Simulation summary

monoclinic MnNiBAs (Pm), at 6 GPa / MACE-MPA-0 (machine-learned potential) / volume 11.2 Å³ per atom
orthorhombic In$_{2}$AlAsSb$_{2}$ (Imm2), +1.2% biaxial strain in the (100) plane / LDA / volume 29.9 Å³ per atom